DFT results

low-density amorphous InGaZnO4 (5.24 g/cm³), O atom (bonded to 3 In and 1 Ga; 3.43 Å from the defect) at interstitial H (charge -1; as a hydroxyl; nearest metals In at 2.5 Å, In at 2.7 Å, Zn at 2.8 Å, In at 2.8 Å and In at 3.1 Å) by r2SCAN (remark: not checked against measurements; a learned potential made the glass; metals trap two of the electrons, and in HSE06 such forms are almost never as stable as charge +1; includes a lasting rearrangement of the glass; without the cell's charged background, about 0.2 eV higher per unit of positive charge; with the core hole its sign may differ) → initial-state contribution to the O 1s binding energy shift from the average over O atoms in the defect-free film 0.45 eV, O 1s binding energy shift in the initial-state approximation, relative to the same atom without the defect 0.10 eV